rVV10 run on Se2S (C2) (remark: doubtful: it relaxed to a cell whose proportions differ from the given one's by over 8%; without LO-TO splitting) finished: top optical phonon = 285 cm⁻¹
PET-OMat-S (machine-learned potential) run on CoZr2Si2 (C2/m), -3% uniaxial strain along [100], other dimensions held (remark: without LO-TO splitting) finished: top optical phonon = 426 cm⁻¹
r2SCAN run on Al2GaBSb4 (Pmm2) (remark: without LO-TO splitting) finished: top optical phonon = 511 cm⁻¹
SevenNet-0+D3(BJ) (machine-learned potential) run on Al2AsPSe8 (P1), on the lattice of Sc2AsPSe8 (remark: without LO-TO splitting) finished: top optical phonon = 371 cm⁻¹